Relaxed structures from a DFT study of SiHMe3 adsorbed on bare Cu(100)

They can include metastable forms and reference structures, such as a clean host or a free molecule. Learned potentials proposed many of the starting structures, and made any amorphous part.

A slab (C3Cu64H10Si), relaxed in r2SCAN+rVV10 with the first 32 atoms held:
78
Lattice="10.07 0 0 0 10.07 0 0 0 26" pbc="T T F"
Cu 1.259 1.259 5
Cu 3.776 1.259 5
Cu 6.294 1.259 5
Cu 8.811 1.259 5
Cu 1.259 3.776 5
Cu 3.776 3.776 5
Cu 6.294 3.776 5
Cu 8.811 3.776 5
Cu 1.259 6.294 5
Cu 3.776 6.294 5
Cu 6.294 6.294 5
Cu 8.811 6.294 5
Cu 1.259 8.811 5
Cu 3.776 8.811 5
Cu 6.294 8.811 5
Cu 8.811 8.811 5
Cu 0 0 6.78
Cu 2.518 0 6.78
Cu 5.035 0 6.78
Cu 7.553 0 6.78
Cu 0 2.518 6.78
Cu 2.518 2.518 6.78
Cu 5.035 2.518 6.78
Cu 7.553 2.518 6.78
Cu 0 5.035 6.78
Cu 2.518 5.035 6.78
Cu 5.035 5.035 6.78
Cu 7.553 5.035 6.78
Cu 0 7.553 6.78
Cu 2.518 7.553 6.78
Cu 5.035 7.553 6.78
Cu 7.553 7.553 6.78
Cu 1.256 1.256 8.573
Cu 3.774 1.26 8.571
Cu 6.297 1.261 8.572
Cu 8.815 1.256 8.572
Cu 1.259 3.774 8.572
Cu 3.785 3.785 8.589
Cu 6.287 3.784 8.585
Cu 8.81 3.773 8.572
Cu 1.257 6.297 8.57
Cu 3.787 6.284 8.592
Cu 6.285 6.285 8.588
Cu 8.811 6.296 8.57
Cu 1.257 8.814 8.574
Cu 3.774 8.813 8.57
Cu 6.296 8.812 8.572
Cu 8.814 8.814 8.573
Cu 0 0 10.316
Cu 2.52 0 10.312
Cu 5.035 0.004 10.31
Cu 0.002 2.519 10.311
Cu 2.517 2.514 10.303
Cu 5.035 2.495 10.308
Cu 7.558 2.513 10.303
Cu 2.492 5.038 10.306
Cu 7.576 5.036 10.307
Cu 10.067 5.036 10.31
Cu 0.001 7.55 10.312
Cu 2.517 7.554 10.303
Cu 5.033 7.579 10.305
Cu 7.557 7.553 10.302
Cu 7.551 10.069 10.311
Cu 5.031 5.041 10.389
H 5.324 4.757 12.042
H 2.462 5.507 12.986
H 4.647 7.649 12.966
H 2.834 3.831 13.404
Si 4.883 5.226 13.441
H 6.321 7.245 13.364
C 3.066 4.872 13.641
C 5.278 7.037 13.619
H 5.743 3.105 14.382
H 7 4.345 14.366
C 5.939 4.166 14.553
H 5.108 7.366 14.649
H 2.751 5.064 14.672
H 5.74 4.382 15.606

A slab (C3Cu64H10Si), relaxed in r2SCAN+rVV10 with the first 32 atoms held:
78
Lattice="10.07 0 0 0 10.07 0 0 0 26" pbc="T T F"
Cu 1.259 1.259 5
Cu 3.776 1.259 5
Cu 6.294 1.259 5
Cu 8.811 1.259 5
Cu 1.259 3.776 5
Cu 3.776 3.776 5
Cu 6.294 3.776 5
Cu 8.811 3.776 5
Cu 1.259 6.294 5
Cu 3.776 6.294 5
Cu 6.294 6.294 5
Cu 8.811 6.294 5
Cu 1.259 8.811 5
Cu 3.776 8.811 5
Cu 6.294 8.811 5
Cu 8.811 8.811 5
Cu 0 0 6.78
Cu 2.518 0 6.78
Cu 5.035 0 6.78
Cu 7.553 0 6.78
Cu 0 2.518 6.78
Cu 2.518 2.518 6.78
Cu 5.035 2.518 6.78
Cu 7.553 2.518 6.78
Cu 0 5.035 6.78
Cu 2.518 5.035 6.78
Cu 5.035 5.035 6.78
Cu 7.553 5.035 6.78
Cu 0 7.553 6.78
Cu 2.518 7.553 6.78
Cu 5.035 7.553 6.78
Cu 7.553 7.553 6.78
Cu 1.256 1.256 8.572
Cu 3.774 1.261 8.572
Cu 6.296 1.261 8.573
Cu 8.815 1.255 8.572
Cu 1.259 3.774 8.572
Cu 3.785 3.784 8.588
Cu 6.287 3.783 8.585
Cu 8.811 3.773 8.572
Cu 1.258 6.297 8.57
Cu 3.786 6.284 8.591
Cu 6.285 6.285 8.589
Cu 8.811 6.297 8.57
Cu 1.257 8.814 8.574
Cu 3.774 8.814 8.57
Cu 6.297 8.812 8.571
Cu 8.814 8.814 8.574
Cu 0 0 10.316
Cu 2.52 0 10.312
Cu 5.035 0.003 10.311
Cu 0.002 2.519 10.311
Cu 2.516 2.515 10.304
Cu 5.035 2.496 10.309
Cu 7.558 2.513 10.303
Cu 2.491 5.037 10.305
Cu 7.577 5.035 10.305
Cu 10.067 5.036 10.31
Cu 0.002 7.551 10.312
Cu 2.518 7.555 10.304
Cu 5.033 7.579 10.305
Cu 7.556 7.553 10.304
Cu 7.551 10.069 10.311
Cu 5.032 5.043 10.387
H 5.233 4.666 12.033
H 2.65 6.039 13.046
H 5.28 7.611 13.034
H 2.624 4.311 13.419
H 6.815 6.81 13.379
Si 4.942 5.188 13.451
C 3.096 5.263 13.677
C 5.759 6.849 13.658
H 5.288 2.899 14.327
H 6.805 3.802 14.304
C 5.736 3.878 14.514
H 2.846 5.492 14.717
H 5.693 7.18 14.699
H 5.615 4.109 15.576

A slab (C3Cu64H10Si), relaxed in r2SCAN+rVV10 with the first 32 atoms held:
78
Lattice="10.07 0 0 0 10.07 0 0 0 26" pbc="T T F"
Cu 1.259 1.259 5
Cu 3.776 1.259 5
Cu 6.294 1.259 5
Cu 8.811 1.259 5
Cu 1.259 3.776 5
Cu 3.776 3.776 5
Cu 6.294 3.776 5
Cu 8.811 3.776 5
Cu 1.259 6.294 5
Cu 3.776 6.294 5
Cu 6.294 6.294 5
Cu 8.811 6.294 5
Cu 1.259 8.811 5
Cu 3.776 8.811 5
Cu 6.294 8.811 5
Cu 8.811 8.811 5
Cu 0 0 6.78
Cu 2.518 0 6.78
Cu 5.035 0 6.78
Cu 7.553 0 6.78
Cu 0 2.518 6.78
Cu 2.518 2.518 6.78
Cu 5.035 2.518 6.78
Cu 7.553 2.518 6.78
Cu 0 5.035 6.78
Cu 2.518 5.035 6.78
Cu 5.035 5.035 6.78
Cu 7.553 5.035 6.78
Cu 0 7.553 6.78
Cu 2.518 7.553 6.78
Cu 5.035 7.553 6.78
Cu 7.553 7.553 6.78
Cu 1.255 1.255 8.571
Cu 3.773 1.26 8.572
Cu 6.296 1.26 8.57
Cu 8.814 1.256 8.573
Cu 1.26 3.773 8.572
Cu 3.783 3.783 8.584
Cu 6.285 3.785 8.588
Cu 8.812 3.774 8.572
Cu 1.26 6.296 8.57
Cu 3.785 6.285 8.588
Cu 6.284 6.284 8.592
Cu 8.813 6.297 8.57
Cu 1.256 8.814 8.573
Cu 3.774 8.812 8.572
Cu 6.297 8.813 8.57
Cu 8.814 8.813 8.574
Cu 0 0 10.316
Cu 5.036 0.003 10.31
Cu 7.55 -0.001 10.312
Cu 2.512 2.512 10.302
Cu 5.036 2.494 10.306
Cu 7.553 2.514 10.302
Cu 10.069 2.519 10.31
Cu 0.003 5.036 10.31
Cu 2.494 5.036 10.306
Cu 7.578 5.038 10.305
Cu -0.001 7.55 10.312
Cu 2.514 7.553 10.303
Cu 5.038 7.578 10.306
Cu 7.553 7.553 10.305
Cu 2.519 10.069 10.311
Cu 5.04 5.04 10.386
H 4.729 4.721 12.026
H 7.604 5.366 12.998
H 5.463 7.568 13.012
H 7.183 3.694 13.382
Si 5.173 5.143 13.44
H 3.782 7.194 13.406
C 6.979 4.736 13.64
C 4.819 6.958 13.654
H 4.261 3.017 14.313
H 3.03 4.282 14.325
C 4.085 4.076 14.515
H 7.296 4.898 14.675
H 4.999 7.263 14.69
H 4.281 4.255 15.575

A slab (C3Cu64H10Si), relaxed in r2SCAN+rVV10 with the first 32 atoms held:
78
Lattice="10.07 0 0 0 10.07 0 0 0 26" pbc="T T F"
Cu 1.259 1.259 5
Cu 3.776 1.259 5
Cu 6.294 1.259 5
Cu 8.811 1.259 5
Cu 1.259 3.776 5
Cu 3.776 3.776 5
Cu 6.294 3.776 5
Cu 8.811 3.776 5
Cu 1.259 6.294 5
Cu 3.776 6.294 5
Cu 6.294 6.294 5
Cu 8.811 6.294 5
Cu 1.259 8.811 5
Cu 3.776 8.811 5
Cu 6.294 8.811 5
Cu 8.811 8.811 5
Cu 0 0 6.78
Cu 2.518 0 6.78
Cu 5.035 0 6.78
Cu 7.553 0 6.78
Cu 0 2.518 6.78
Cu 2.518 2.518 6.78
Cu 5.035 2.518 6.78
Cu 7.553 2.518 6.78
Cu 0 5.035 6.78
Cu 2.518 5.035 6.78
Cu 5.035 5.035 6.78
Cu 7.553 5.035 6.78
Cu 0 7.553 6.78
Cu 2.518 7.553 6.78
Cu 5.035 7.553 6.78
Cu 7.553 7.553 6.78
Cu 1.257 1.257 8.574
Cu 3.773 1.259 8.57
Cu 6.297 1.259 8.57
Cu 8.815 1.256 8.572
Cu 1.256 3.773 8.57
Cu 3.786 3.785 8.59
Cu 6.287 3.784 8.585
Cu 8.809 3.775 8.573
Cu 1.257 6.297 8.57
Cu 3.786 6.285 8.589
Cu 6.288 6.287 8.584
Cu 8.809 6.296 8.573
Cu 1.257 8.813 8.574
Cu 3.773 8.812 8.571
Cu 6.297 8.812 8.57
Cu 8.815 8.815 8.572
Cu 0 0 10.316
Cu 2.52 0.001 10.312
Cu 5.035 0 10.31
Cu 7.551 0.001 10.31
Cu 0.001 2.52 10.312
Cu 2.517 2.518 10.304
Cu 5.037 2.492 10.303
Cu 7.556 2.514 10.304
Cu 2.491 5.035 10.302
Cu 7.573 5.035 10.311
Cu 10.068 5.035 10.312
Cu 0.002 7.551 10.311
Cu 2.517 7.553 10.304
Cu 5.037 7.58 10.302
Cu 7.557 7.558 10.303
Cu 5.024 5.035 10.383
H 5.464 5.098 12.021
H 3.107 3.403 13.102
H 2.899 6.454 13.091
H 4.647 2.596 13.413
H 4.31 7.463 13.416
Si 4.913 5.06 13.458
C 4.02 3.445 13.702
C 3.805 6.536 13.699
H 7.141 4.331 14.247
H 7.017 6.092 14.247
C 6.477 5.169 14.468
H 3.503 6.622 14.747
H 3.741 3.315 14.752
H 6.255 5.153 15.538

A slab (C3Cu64H10Si), relaxed in r2SCAN+rVV10 with the first 32 atoms held:
78
Lattice="10.07 0 0 0 10.07 0 0 0 26" pbc="T T F"
Cu 1.259 1.259 5
Cu 3.776 1.259 5
Cu 6.294 1.259 5
Cu 8.811 1.259 5
Cu 1.259 3.776 5
Cu 3.776 3.776 5
Cu 6.294 3.776 5
Cu 8.811 3.776 5
Cu 1.259 6.294 5
Cu 3.776 6.294 5
Cu 6.294 6.294 5
Cu 8.811 6.294 5
Cu 1.259 8.811 5
Cu 3.776 8.811 5
Cu 6.294 8.811 5
Cu 8.811 8.811 5
Cu 0 0 6.78
Cu 2.518 0 6.78
Cu 5.035 0 6.78
Cu 7.553 0 6.78
Cu 0 2.518 6.78
Cu 2.518 2.518 6.78
Cu 5.035 2.518 6.78
Cu 7.553 2.518 6.78
Cu 0 5.035 6.78
Cu 2.518 5.035 6.78
Cu 5.035 5.035 6.78
Cu 7.553 5.035 6.78
Cu 0 7.553 6.78
Cu 2.518 7.553 6.78
Cu 5.035 7.553 6.78
Cu 7.553 7.553 6.78
Cu 1.262 1.256 8.573
Cu 3.778 1.258 8.575
Cu 6.294 1.26 8.579
Cu 8.809 1.258 8.576
Cu 1.26 3.779 8.576
Cu 3.778 3.777 8.575
Cu 6.294 3.775 8.578
Cu 8.81 3.778 8.58
Cu 1.258 6.294 8.578
Cu 3.776 6.295 8.575
Cu 6.292 6.296 8.574
Cu 8.813 6.294 8.578
Cu 1.26 8.81 8.575
Cu 3.777 8.811 8.576
Cu 6.293 8.812 8.575
Cu 8.811 8.81 8.575
Cu 2.518 -0.001 10.312
Cu 5.035 0 10.314
Cu 0.006 2.512 10.299
Cu 2.52 2.518 10.31
Cu 5.031 2.518 10.313
Cu 7.552 2.518 10.318
Cu 0 5.036 10.317
Cu 2.523 5.035 10.311
Cu 5.035 5.036 10.313
Cu 7.546 5.042 10.307
Cu 0 7.557 10.313
Cu 2.518 7.553 10.314
Cu 5.036 7.552 10.314
Cu 7.552 7.553 10.313
Cu 0 10.068 10.31
Cu 7.553 10.065 10.311
H 7.993 2.404 12.549
H 0.13 4.681 12.557
H 0.86 1.765 12.853
C 7.87 2.592 13.629
C 10.004 4.794 13.636
H 7.094 3.353 13.74
H 9.219 5.546 13.749
C 0.755 1.863 13.941
H 7.507 1.662 14.073
H 0.851 5.184 14.085
H 0.502 0.875 14.334
H 1.732 2.146 14.339
Si 9.513 3.133 14.346
H 9.377 3.259 15.825

A slab (C3Cu64H10Si), relaxed in rev-vdW-DF2 with the first 32 atoms held:
78
Lattice="10.204 0 0 0 10.204 0 0 0 26.3458" pbc="T T F"
Cu 1.276 1.276 5.066
Cu 3.826 1.276 5.066
Cu 6.378 1.276 5.066
Cu 8.928 1.276 5.066
Cu 1.276 3.826 5.066
Cu 3.826 3.826 5.066
Cu 6.378 3.826 5.066
Cu 8.928 3.826 5.066
Cu 1.276 6.378 5.066
Cu 3.826 6.378 5.066
Cu 6.378 6.378 5.066
Cu 8.928 6.378 5.066
Cu 1.276 8.928 5.066
Cu 3.826 8.928 5.066
Cu 6.378 8.928 5.066
Cu 8.928 8.928 5.066
Cu 0 0 6.87
Cu 2.551 0 6.87
Cu 5.102 0 6.87
Cu 7.653 0 6.87
Cu 0 2.551 6.87
Cu 2.551 2.551 6.87
Cu 5.102 2.551 6.87
Cu 7.653 2.551 6.87
Cu 0 5.102 6.87
Cu 2.551 5.102 6.87
Cu 5.102 5.102 6.87
Cu 7.653 5.102 6.87
Cu 0 7.653 6.87
Cu 2.551 7.653 6.87
Cu 5.102 7.653 6.87
Cu 7.653 7.653 6.87
Cu 1.273 1.273 8.683
Cu 3.824 1.275 8.68
Cu 6.381 1.275 8.681
Cu 8.931 1.273 8.683
Cu 1.274 3.824 8.68
Cu 3.834 3.834 8.695
Cu 6.371 3.833 8.694
Cu 8.928 3.824 8.681
Cu 1.273 6.382 8.679
Cu 3.835 6.369 8.697
Cu 6.37 6.369 8.697
Cu 8.928 6.381 8.68
Cu 1.274 8.931 8.684
Cu 3.824 8.93 8.68
Cu 6.381 8.929 8.681
Cu 8.931 8.931 8.684
Cu 2.553 0 10.447
Cu 5.102 0 10.445
Cu 7.652 -0.001 10.446
Cu 2.55 2.549 10.437
Cu 5.102 2.526 10.436
Cu 7.656 2.548 10.439
Cu 0.001 2.552 10.445
Cu 2.525 5.105 10.431
Cu 7.675 5.103 10.438
Cu 10.202 5.103 10.444
Cu 0.001 7.652 10.446
Cu 2.551 7.653 10.44
Cu 5.1 7.676 10.436
Cu 7.654 7.653 10.44
Cu 0 0 10.45
Cu 5.099 5.104 10.51
H 5.258 4.866 12.224
H 2.498 5.503 13.365
H 4.796 7.602 13.464
H 2.844 3.781 13.657
Si 4.938 5.131 13.71
H 6.463 7.096 13.825
C 3.111 4.806 13.959
C 5.406 6.908 14.065
H 5.766 2.867 14.319
H 7.079 4.064 14.396
C 6.015 3.897 14.619
H 2.836 4.933 15.019
H 5.247 7.149 15.128
H 5.877 3.977 15.709

A slab (C3Cu64H10Si), relaxed in vdW-DF2 with the first 32 atoms held:
78
Lattice="10.6168 0 0 0 10.6168 0 0 0 27.4118" pbc="T T F"
Cu 1.327 1.327 5.271
Cu 3.981 1.327 5.271
Cu 6.636 1.327 5.271
Cu 9.289 1.327 5.271
Cu 1.327 3.981 5.271
Cu 3.981 3.981 5.271
Cu 6.636 3.981 5.271
Cu 9.289 3.981 5.271
Cu 1.327 6.636 5.271
Cu 3.981 6.636 5.271
Cu 6.636 6.636 5.271
Cu 9.289 6.636 5.271
Cu 1.327 9.289 5.271
Cu 3.981 9.289 5.271
Cu 6.636 9.289 5.271
Cu 9.289 9.289 5.271
Cu 0 0 7.148
Cu 2.655 0 7.148
Cu 5.308 0 7.148
Cu 7.963 0 7.148
Cu 0 2.655 7.148
Cu 2.655 2.655 7.148
Cu 5.308 2.655 7.148
Cu 7.963 2.655 7.148
Cu 0 5.308 7.148
Cu 2.655 5.308 7.148
Cu 5.308 5.308 7.148
Cu 7.963 5.308 7.148
Cu 0 7.963 7.148
Cu 2.655 7.963 7.148
Cu 5.308 7.963 7.148
Cu 7.963 7.963 7.148
Cu 1.325 1.324 9.032
Cu 3.976 1.325 9.026
Cu 6.641 1.326 9.027
Cu 9.292 1.325 9.033
Cu 1.324 3.976 9.026
Cu 3.991 3.991 9.047
Cu 6.626 3.991 9.048
Cu 9.291 3.976 9.027
Cu 1.324 6.641 9.026
Cu 3.991 6.627 9.047
Cu 6.626 6.627 9.047
Cu 9.291 6.641 9.027
Cu 1.324 9.293 9.032
Cu 3.976 9.292 9.027
Cu 6.641 9.292 9.027
Cu 9.292 9.293 9.033
Cu 5.308 2.62 10.84
Cu 2.619 5.309 10.835
Cu 7.995 5.309 10.841
Cu 5.308 7.997 10.839
Cu 0 0 10.861
Cu 2.655 0 10.857
Cu 5.309 0 10.856
Cu 7.962 0 10.857
Cu 0 2.655 10.856
Cu 2.653 2.654 10.85
Cu 7.963 2.654 10.851
Cu 5.308 5.309 10.913
Cu 10.615 5.309 10.855
Cu 0 7.962 10.856
Cu 2.653 7.964 10.85
Cu 7.964 7.963 10.851
H 5.301 5.31 12.751
H 2.869 4.487 14.313
Si 5.225 5.318 14.271
H 2.908 6.253 14.308
H 5.562 2.851 14.44
H 5.668 7.771 14.422
H 7.11 3.698 14.514
H 7.178 6.858 14.501
C 3.39 5.36 14.715
C 6.068 3.731 14.846
C 6.136 6.872 14.834
H 3.249 5.365 15.8
H 6.059 3.652 15.937
H 6.131 6.96 15.925
